r2SCAN+rVV10 gives Fd-3m C(110) on F-43m InAs(110) a minimum distance across the interface d_min of 2.00 angstrom.